Simulation summary

Sn4Ag3 (space group P-3m1, trigonal)
functional: BEEF-vdW
remark: doubtful: it includes the strain energy of another functional's geometry
formation energy: 0.14 eV per atom